DFT results

With r²SCAN, we obtain for Al1 Fe1 Pt1 Ru1 (#216) an energy of formation of -0.59 eV/atom.
Calculations on BaAcAsTe (R3m) with r2SCAN+rVV10 yield an energy of formation of -1.87 eV/atom.
With r²SCAN, we obtain for Dy1 Zn12 (#139) an energy of formation of -0.22 eV/atom.
Calculations on C1 Cl18 Tl4 Zr6 (#12) with r2SCAN+rVV10 yield an energy of formation of -1.91 eV/atom.
Calculations on Ca2 Ir9 La1 (#166) with r²SCAN yield an energy of formation of -0.42 eV/atom.
Calculations on H5 Li7 N4 (#33) with r²SCAN yield an energy of formation of -0.57 eV/atom.
With r2SCAN+U, we obtain for Cs4TlPu3O12 (I4/mmm) an energy of formation of -2.31 eV/atom.
Calculations on ZrRh3Ga2 (P-3m1) with r²SCAN yield an energy of formation of -0.84 eV/atom.
With r2SCAN+rVV10, we obtain for Fr2 Si1 Te3 (#12) an energy of formation of -0.80 eV/atom.
Calculations on Au1 Rh3 Sc4 (#123) with r²SCAN yield an energy of formation of -1.01 eV/atom.
With r²SCAN, we obtain for Ag1 Al3 La12 (#123) an energy of formation of -0.17 eV/atom.
With r²SCAN, we obtain for Ca11Pd4In9 (Cmmm) an energy of formation of -0.64 eV/atom.
With r²SCAN, we obtain for Ca2 Ga3 Mn1 (#194) an energy of formation of -0.46 eV/atom.
Calculations on Cl6 Cs3 I2 U1 (#12) with r2SCAN+U yield an energy of formation of -1.92 eV/atom.
With r²SCAN, we obtain for HoRhSi (Pnma) an energy of formation of -1.14 eV/atom.
With r2SCAN+rVV10, we obtain for Ca3 S4 Sb2 Te2 (#166) an energy of formation of -1.41 eV/atom.
Calculations on LiV3O3F7 (P1) with r2SCAN+U yield an energy of formation of -2.90 eV/atom.
With r²SCAN, we obtain for B1 Co1 Ni2 (#63) an energy of formation of -0.14 eV/atom.
Calculations on Co2 Ni1 Rh5 (#139) with r²SCAN yield an energy of formation of 0.03 eV/atom.
Calculations on Ca3 Cu4 O12 Ra2 Tl2 (#139) with r2SCAN+U yield an energy of formation of -1.83 eV/atom.
With r²SCAN, we obtain for Ca1 Os2 P2 (#139) an energy of formation of -0.74 eV/atom.
With r²SCAN, we obtain for Ba3 In1 Rh3 (#63) an energy of formation of -0.35 eV/atom.
Calculations on Ti4GaAl3 (Pmmm) with r²SCAN yield an energy of formation of -0.47 eV/atom.
Calculations on Mg1 Mn1 S4 Zr1 (#74) with r²SCAN yield an energy of formation of -1.52 eV/atom.